Computed values

Crystal & Space group & System & Functional & Remark & Result \\
\hline
amorphous indium-zinc oxide (1:2 In:Zn) & - & In atom (bonded to 6 O; 3.84 Å from the defect) at an O vacancy (charge 0; the missing O was bonded to 2 In and 1 Zn; nearest metals In at 1.6 Å, Zn at 1.6 Å, In at 2.1 Å, Zn at 2.9 Å and Zn at 3.2 Å) & HSE06 on r2SCAN geometries & such values missed their lab check, which had only other elements; a learned potential made the glass; the sign means little, as η is near 1 & ¹¹⁵In quadrupolar coupling constant C_Q 184 MHz \\
V_In close to the interface of HfO$_2$ and In-terminated InAs(001) & - & 6.7 Å into the InAs from interface 2, the lower cation-terminated (001) face of InAs against HfO2, at a site bonded to 4 As, Fermi level at the VBM of InAs, against tetragonal In & HSE06 & one site in one model; a hybrid's energy for a metal is a doubtful reference; not checked against measurements & formation energy for a defect charge of -2 4.27 eV; formation energy for a defect charge of -3 4.85 eV \\
gaseous Ti(OMe)3(SMe) & - & name: (methanethiolato)trimethoxotitanium & G0W0@ωB97X-D3(BJ)//ωB97X-D3(BJ) & not checked against measurements & BE of occupied level 1 (levels counted from the highest, degeneracies grouped) 8.5 eV; BE of occupied level 2 (levels counted from the highest, degeneracies grouped) 9.5 eV; BE of occupied level 3 (levels counted from the highest, degeneracies grouped) 10.6 eV; BE of occupied level 4 (levels counted from the highest, degeneracies grouped) 10.8 eV; BE of occupied level 5 (levels counted from the highest, degeneracies grouped) 11.1 eV; BE of occupied level 6 (levels counted from the highest, degeneracies grouped) 11.4 eV \\
BAs & No. 216 & under a constant hydrostatic pressure of 4 GPa, in tension along [100], other stresses relaxed, stress and strain counted from the hydrostatic state & r2SCAN & - & d(B–As) of the most stretched bond at tensile strain ε = 0% 2.054 Å; d(B–As) of the most stretched bond at tensile strain ε = 1% 2.058 Å; d(B–As) of the most stretched bond at tensile strain ε = 2.5% 2.065 Å; d(B–As) of the most stretched bond at tensile strain ε = 5% 2.077 Å; d(B–As) of the most stretched bond at tensile strain ε = 7.5% 2.091 Å; d(B–As) of the most stretched bond at tensile strain ε = 10% 2.106 Å \\
amorphous multicomponent oxide with In, Ga and Zn cations in a mole ratio of 1:3:6 & - & O atom (neighbours Ga at 1.83 Å (which has 4 O), Zn at 1.85 Å (3 O), Zn at 2.01 Å (4 O); 2.59 Å from the defect) at an O vacancy (charge 0; the missing O was bonded to 2 Ga and 1 Zn; nearest metals Ga at 1.5 Å, Ga at 1.6 Å, Zn at 2.4 Å, Ga at 3.3 Å and Zn at 3.5 Å) & HSE06 on r2SCAN geometries & such values missed their lab check; a learned potential made the glass & ¹⁷O quadrupolar coupling constant C_Q 4.70 MHz; EFG tensor asymmetry 0.50 \\
interstitial O near the interface of amorphous HfO2 on monolayer MoS2 & - & 0.1 Å into the monolayer MoS2 from interface 1, bonded to 1 S at charge 0, bonded to 1 H + 1 Hf at charge -2 & HSE06+D3(BJ) & one site in one model; the defect moves or rebonds away from this site & total spin moment in charge state -2 0.00 μB; length of the shortest bond formed by the O atom, with H, charge state -2 0.993 Å; IAO charge on the oxygen atom (q = -2) -0.83 e \\
amorphous multicomponent oxide with In, Ga and Zn cations in a mole ratio of 2:1:3 & - & O atom (bonded to 1 In, 2 Ga and 1 Zn; 3.30 Å from the defect) at an O vacancy with one H 3.7 Å away (charge +1; as H on metal; the missing O was bonded to 3 In and 2 Zn; the metals nearest to the vacant site are Zn at 2.2 Å, In at 2.2 Å, In at 2.3 Å, In at 2.5 Å and Zn at 2.5 Å) & r2SCAN & such values missed their lab check; a learned potential made the glass; the sign means little, as η is near 1 & ¹⁷O quadrupolar coupling constant C_Q 3.28 MHz; EFG tensor asymmetry 0.92 \\
gas-phase protolysis Rh(MeCp)(chd) + N$_2$H$_4$ → Rh(NH$_2$NH)(chd) + MeCpH & - & MeCpH: 1-methylcyclopentadiene, chd: 1,3-cyclohexadiene & ωB97X-D3(BJ) & - & length of the newly formed Rh–N bond in the first product 1.99 Å; MBO of the newly formed Rh–N bond in product 1 1.22; first product's Hirshfeld charge on rhodium 0.24 e; H–C internuclear separation for the new bond in the second-listed product 1.11 Å; Mayer bond index for the H-C bond formed in the second product 0.92 \\
fluorinated ZnO(10$\bar{1}$0) surface of wurtzite, 11.9 F per nm² & - & Cl atom (bonded to 2 Zn of the surface) of reacted AlCl3 (split into AlCl2 (on F and O) and Cl (on Zn)), coverage 0.75 per nm² & r2SCAN ΔSCF on r2SCAN+rVV10 geometries & not checked against measurements; the surface is metastable, as it has a lower form; other products may be lower & ΔBE(Cl 2p3/2) vs. Cl bonded to Al in AlCl$_3$(g) -0.84 eV; initial-state component of the Cl 2p3/2 binding energy shift with respect to Cl bound to Al in gaseous AlCl$_3$ 0.81 eV; Cl 2p3/2 core-level shift minus its initial-state part, relative to Cl bonded to Al in gas-phase AlCl$_3$ -1.65 eV \\
amorphous indium-zinc oxide (1:1 In:Zn) & - & O atom (bonded to 2 In and 2 Zn at 1.96 to 2.24 Å), defect-free, quenched sample 7 & r2SCAN with semicore states & such values missed their lab check; a learned potential made the glass & ¹⁷O quadrupolar coupling constant C_Q -2.83 MHz \\
Si substituting for Hf paired with an O vacancy at the 180° domain wall on (100) in polar orthorhombic (Pca2₁) HfO$_2$ & - & with the tetragonal pattern reversed and the polar layers in register, charge 0, defect at (0, 0, 0) and (0.25, -0.25, 0.25) of the non-polar parent's cell, 3-fold O site, one defect per 51 Å² of wall & HSE06 on r2SCAN+rVV10 geometries & not checked against measurements; the defect partly reverses its neighbours; the wall is held partway through a step, so it depends on the defects' spacing & defect binding energy at the domain wall, where positive values favor binding 0.614 eV \\
sapphire (Al$_2$O$_3$) & - & pair made of a La-on-Al substitution and a Ge-on-Al substitution (La$_{Al}$–Ge$_{Al}$), charge +2, spin 1/2, about C1 symmetry, nucleus: Al with 6 O at 1.78 to 2.03 Å, 1.99 Å from the atom with the most spin & DD-PBE0 on HSE06 geometries & - & e²qQ/h of ²⁷Al -5.71 MHz; site spin magnetisation (Voronoi-cell integration) -0.008 electrons \\